DFT results

Task: estimate the r2SCAN+rVV10 result for the reaction Al-O + HF → Al-F + H-O of one molecule with one Al-O bond in amorphous Zr2Al2O7 (at one 2 Å bond picked as typical, with the attacked Al bonded to 6 O, and the leaving O to 2 Al and 1 Zr at angles of 98° and 126° to the bond, before the molecule comes) (remark: a learned potential made the glass).
Answer: Bader charge of the attacked Al 2.52 e and Bader charge of the leaving O -1.55 e

Task: estimate the r2SCAN result for Co diffusion by exchange with a vacancy in TiN (space group Fm-3m) (substitutional on the N site, paired with a N vacancy, chemical potentials limited by the elemental phases or spontaneous vacancy formation, competing compounds neglected) (remark: this method missed its lab check; diffusion in real samples may be far faster).
Answer: activation energy of diffusion with equilibrium vacancies (Ti-rich) 2.64 eV and activation energy of diffusion with equilibrium vacancies (N-rich) 4.85 eV

Q: What does r2SCAN+rVV10 give for one HCl molecule in phosphosilicate glass (PSG) with P:Si = 1:8 (Si32P4O74 model) (static geometry at the minimum-energy site of one simulation cell, centre 3.03 Å from the closest atom of the guest-free glass, closest contact H···O = 1.78 Å) (remark: the glass is a bond-switching model; for the intact gas, which may also react with the glass)?
A: The Bader charge of the molecule is -0.01 e, the bond length in the molecule is 1.307 Å, the largest displacement of an atom of the glass is 0.08 Å and the strain energy of the glass is 0.06 eV.

Q: What does RPA@PBEsol//r2SCAN+rVV10 give for the reaction HBr(g) → HBr(surface, split or whole) on initially clean MgO(100) with 2.8 adsorbed HBr molecules per nm² (simulation cell with a 1.41 nm² cross-section parallel to the surface) (remark: not checked against measurements; a rebuilt layer, which a real surface needn't reach)?
A: The mean reaction energy (from zero up to this coverage) is -1.26 eV.

Q: What does optB88-vdW on rev-vdW-DF2 geometries give for an ordered monolayer of the sulfonic acid C8H18O3S (R-SO3H → RSO3* + ½ H2, R = octyl) on clean W(110) (Γ = 3.54 molecules nm⁻², 1/cell) (remark: not checked against measurements)?
A: The reaction energy per molecule (from the uncoated surface and the gas, negative if favourable) is -3.27 eV.

Q: What does RPBE//rev-vdW-DF2 give for the reaction CH3CHCHC* → CH2CHCHC* + H* on Rh(211)?
A: The activation barrier from the adsorbed reactant is 0.51 eV.

Q: What does HSE06-D3(BJ)//r2SCAN+rVV10 give for the reaction H* + H* → H2(g) (recombinative desorption) at neighbouring atoms of two dimers in one row (Si-H and Si-H) on H-covered Si0.75Ge0.25(001) 2×1 surface, epitaxially strained by −1.0% to match Si (cell cross-section 2.36 nm² parallel to the surface) (remark: not checked against measurements; one random arrangement of the alloy)?
A: The reaction energy (to the separated products) is 2.37 eV, the reaction energy (to the adsorbed products, before desorption) is 2.29 eV and the desorption energy of the gaseous product is 0.08 eV.

Q: What does r2SCAN-D4//ωB97X-D3(BJ) give for the gas-phase dissociative ionization e⁻ + In(NMe3) → In⁺ + NMe3 + 2 e⁻ (remark: not checked against measurements)?
A: The thermochemical threshold energy at 0 K is 6.35 eV.